Calculated properties

Compound; Case; Theory; Remark; ⁷¹Ga quadrupolar coupling constant C_Q [MHz]; EFG asymmetry parameter η
amorphous InGaZnO4 generated with a cooling rate of 270 K/ps; "Ga atom (bonded to 4 O; 3.30 Å from the defect) at an O vacancy holding one H (charge +1; as H on metal; the missing O was bonded to 2 In and 2 Zn; nearest metals Zn at 2.0 Å, Zn at 2.0 Å, In at 2.1 Å, Zn at 3.2 Å and Ga at 3.3 Å)"; r²SCAN; "such values missed their lab check; a learned potential made the glass; includes a lasting rearrangement of the glass"; -14.3; 0.69